## subsurface chlorine occupying an interstitial position in Al-terminated theta-CuAl2(001), 1.4 Cl atoms/nm², lowest-energy site within 2.15 Å below the surface
rev-vdW-DF2 results
maximum host-atom displacement Δr_max: 0.97 Å
lattice distortion energy of the host: 1.86 eV

## atomic O adsorbate on the Cu(110) slab, O at 1.8 at./nm², strongest binding site
rev-vdW-DF2 results
maximum host-atom displacement Δr_max: 0.13 Å
lattice distortion energy of the host: 0.11 eV

## the transition state for diffusion of F into the Ru(0001) surface, 1.7 F atoms/nm², between its most stable site on the surface and that 2.15 to 4.3 Å deep
rev-vdW-DF2 results
maximum host-atom displacement Δr_max: 0.32 Å
lattice distortion energy of the host: 3.00 eV

## N absorbed interstitially below the stepped Ir(211) surface, 1.4 N atoms/nm², lowest-energy site within 2.15 Å below the surface
rev-vdW-DF2 results
maximum host-atom displacement Δr_max: 0.84 Å
lattice distortion energy of the host: 1.77 eV

## interstitial nitrogen just below the silicon-terminated (112) surface of tetragonal MoSi2, N coverage 4.8 atoms/nm² (4 per cell), most weakly bound atom at its most stable subsurface site within 2.15 Å of the surface, the rest staying adsorbed
rev-vdW-DF2 results
max. host atom displacement (combined effect of all N in the cell): 0.56 Å
substrate deformation energy per supercell caused by all its N atoms: 2.76 eV

## subsurface interstitial N under the Si-terminated tetragonal WSi2(112) surface, 1.2 N atoms/nm², most stable site 2.15 to 4.3 Å deep
rev-vdW-DF2 results
maximum host-atom displacement Δr_max: 0.47 Å
lattice distortion energy of the host: 1.42 eV

## adatom of nitrogen on the IrAl(110) surface terminated by a mixed aluminum–iridium layer, N at 2.0 at./nm², strongest binding site
rev-vdW-DF2 results
maximum host-atom displacement Δr_max: 0.37 Å
lattice distortion energy of the host: 0.54 eV

## Rh(100) with O at the transition state for inward diffusion, the most weakly bound atom of an adsorbed layer of 10.4 O atoms/nm² (6 per cell), with the others left on the surface, between its most stable site up to 2.15 Å deep and that 2.15 to 4.3 Å deep
rev-vdW-DF2 results
remark: the layer reconstructs the surface, and other reconstructions may be lower
max. host atom displacement (combined effect of all O in the cell): 1.90 Å
substrate deformation energy per supercell caused by all its O atoms: 4.72 eV